{"compound": "lattice diffusion of In in Ru", "method": "RPBE", "remark": "the same calculation in r2SCAN missed its lab check", "Q (formation + migration) [eV]": 4.43}
{"compound": "W transport along the coincidence interface of Ru(0001) with TiN(111), N-terminated", "system": "lattices matched 16:13 by surface cells, in-plane rotation 13.9°, TiN lattice strained to fit by 0.3% and 0.3%", "method": "PBEsol", "remark": "the same calculation in r2SCAN missed its lab check; an idealized interface", "[2-1-10] diffusion activation energy, migration plus any defect formation [eV]": 4.01, "[01-10] diffusion activation energy, migration plus any defect formation [eV]": 4.01, "minimum activation energy over directions, referenced to bulk diffusion [eV]": -1.55, "activation enthalpy of s·δ·Dgb relative to volume diffusion, lowest-energy direction [eV]": -2.63}
{"compound": "Cl diffusion along the coincidence interface of Mo(110) with N-terminated WC-type TaN(0001)", "system": "matched at 15:14 surface cells, rotated by 0.4°, TaN strained by 1.4% and -0.7%", "method": "PBEsol", "remark": "the same calculation in r2SCAN missed its lab check; an idealized interface", "[-111] diffusion activation energy, migration plus any defect formation [eV]": 3.64, "[1-12] diffusion activation energy, migration plus any defect formation [eV]": 2.79, "minimum activation energy over directions, referenced to bulk diffusion [eV]": -0.38, "activation enthalpy of s·δ·Dgb relative to volume diffusion, lowest-energy direction [eV]": -1.38}
{"compound": "intergranular nitrogen diffusion along the Σ3(112)[1-10] symmetrical tilt boundary in fcc iridium", "method": "r2SCAN", "remark": "this method missed its lab check", "[1-10] diffusion activation energy, migration plus any defect formation [eV]": 0.68, "[11-1] diffusion activation energy, migration plus any defect formation [eV]": 1.45, "minimum activation energy over directions, referenced to bulk diffusion [eV]": -1.59, "activation enthalpy of s·δ·Dgb relative to volume diffusion, lowest-energy direction [eV]": -2.23}
{"compound": "Si diffusion along the Σ11 (332)[1-10] symmetric tilt grain boundary in fcc Al", "method": "RPBE", "remark": "the same calculation in r2SCAN missed its lab check", "[1-10] diffusion activation energy, migration plus any defect formation [eV]": 0.54, "[11-3] diffusion activation energy, migration plus any defect formation [eV]": 1.05, "minimum activation energy over directions, referenced to bulk diffusion [eV]": -0.57, "activation enthalpy of s·δ·Dgb relative to volume diffusion, lowest-energy direction [eV]": -0.81}
{"compound": "C diffusion along the coincidence interface of Mo(110) with two sheets of graphene", "system": "near-coincidence match of 16:22 surface cells, in-plane rotation 6.2°, misfit accommodated by straining graphene -0.1% and -2.6%", "method": "r2SCAN+rVV10", "remark": "the same calculation in r2SCAN missed its lab check; an idealized interface; some host atoms leave their sites in the lowest form", "[-111] diffusion activation energy, migration plus any defect formation [eV]": 1.89, "[1-12] diffusion activation energy, migration plus any defect formation [eV]": 1.89, "minimum activation energy over directions, referenced to bulk diffusion [eV]": 0.56, "activation enthalpy of s·δ·Dgb relative to volume diffusion, lowest-energy direction [eV]": -1.27}
{"compound": "volume diffusion of O in fcc Ag", "method": "r2SCAN", "remark": "this method missed its lab check", "Q (formation + migration) [eV]": 0.47}
{"compound": "Zr diffusion along the coincidence interface between Cu (111) and Ru (0001)", "system": "13:12 interface supercell, azimuthal rotation 16.1°, misfit strain of -2.7% and -2.7% taken up by Ru", "method": "PBEsol", "remark": "the same calculation in r2SCAN missed its lab check; an idealized interface", "[-101] diffusion activation energy, migration plus any defect formation [eV]": 1.72, "[1-21] diffusion activation energy, migration plus any defect formation [eV]": 1.72, "minimum activation energy over directions, referenced to bulk diffusion [eV]": 0.05, "activation enthalpy of s·δ·Dgb relative to volume diffusion, lowest-energy direction [eV]": -1.00}
{"compound": "Co diffusion within the Σ5 symmetric tilt grain boundary with (210) boundary plane and [001] tilt axis in fcc Cu", "method": "RPBE", "remark": "the same calculation in r2SCAN missed its lab check", "[001] diffusion activation energy, migration plus any defect formation [eV]": 0.78, "[1-20] diffusion activation energy, migration plus any defect formation [eV]": 0.78, "minimum activation energy over directions, referenced to bulk diffusion [eV]": -1.06, "activation enthalpy of s·δ·Dgb relative to volume diffusion, lowest-energy direction [eV]": -1.06}
{"compound": "F diffusion along the Σ3 (110) twist grain boundary in bcc W", "method": "RPBE", "remark": "the same calculation in r2SCAN missed its lab check", "[1-12] diffusion activation energy, migration plus any defect formation [eV]": 1.22, "[1-1-1] diffusion activation energy, migration plus any defect formation [eV]": 1.27, "minimum activation energy over directions, referenced to bulk diffusion [eV]": 0.08, "activation enthalpy of s·δ·Dgb relative to volume diffusion, lowest-energy direction [eV]": -0.90}
{"compound": "W diffusion along the coincidence interface of Ru(0001) with two sheets of graphene", "system": "matched at 13:16 surface cells, rotated by 13.9°, graphene strained by -1% and -1%", "method": "RPBE+D4", "remark": "the same calculation in r2SCAN missed its lab check; an idealized interface; its electronic state is unsure; its dispersion energy is unsure", "[2-1-10] diffusion activation energy, migration plus any defect formation [eV]": 4.11, "[01-10] diffusion activation energy, migration plus any defect formation [eV]": 4.11, "minimum activation energy over directions, referenced to bulk diffusion [eV]": -1.61, "activation enthalpy of s·δ·Dgb relative to volume diffusion, lowest-energy direction [eV]": -1.99}
{"compound": "Co diffusion along the coincidence interface of Ir(111) with Ti-terminated TiN(111)", "system": "matched at 16:13 surface cells, rotated by 13.9°, TiN strained by 0.8% and 0.8%", "method": "PBEsol", "remark": "the same calculation in r2SCAN missed its lab check; an idealized interface", "[-101] diffusion activation energy, migration plus any defect formation [eV]": 4.25, "[1-21] diffusion activation energy, migration plus any defect formation [eV]": 4.25, "minimum activation energy over directions, referenced to bulk diffusion [eV]": -0.11, "activation enthalpy of s·δ·Dgb relative to volume diffusion, lowest-energy direction [eV]": -0.26}
{"compound": "H diffusion along the coincidence interface of Mo(110) with Ti-terminated TiN(111)", "system": "matched at 14:13 surface cells, rotated by 0.8°, TiN strained by 0.2% and -2.7%", "method": "RPBE", "remark": "the same calculation in r2SCAN missed its lab check; an idealized interface", "[-111] diffusion activation energy, migration plus any defect formation [eV]": 0.59, "[1-12] diffusion activation energy, migration plus any defect formation [eV]": 0.59, "minimum activation energy over directions, referenced to bulk diffusion [eV]": 0.44, "activation enthalpy of s·δ·Dgb relative to volume diffusion, lowest-energy direction [eV]": -0.53}
{"compound": "H diffusion along the coincidence interface of Mo(110) with bcc Ta(110)", "system": "9:8 interface supercell, azimuthal rotation 19.5°, misfit strain of 1.1% and 1.1% taken up by Ta", "method": "RPBE", "remark": "the same calculation in r2SCAN missed its lab check; an idealized interface; the defect probably lies lower away from the interface; an atom of the conductor has entered the other material", "[-111] diffusion activation energy, migration plus any defect formation [eV]": 0.29, "[1-12] diffusion activation energy, migration plus any defect formation [eV]": 0.29, "minimum activation energy over directions, referenced to bulk diffusion [eV]": 0.13, "activation enthalpy of s·δ·Dgb relative to volume diffusion, lowest-energy direction [eV]": -0.24}
{"compound": "H diffusion along the Al(111)/Ti-terminated TiN(111) coincidence interface", "system": "lattices matched 13:12 by surface cells, in-plane rotation 16.1°, TiN lattice strained to fit by -1.7% and -1.7%", "method": "r2SCAN", "remark": "this method missed its lab check; an idealized interface", "[-101] diffusion activation energy, migration plus any defect formation [eV]": 0.47, "[1-21] diffusion activation energy, migration plus any defect formation [eV]": 0.47, "minimum activation energy over directions, referenced to bulk diffusion [eV]": 0.25, "activation enthalpy of s·δ·Dgb relative to volume diffusion, lowest-energy direction [eV]": -0.48}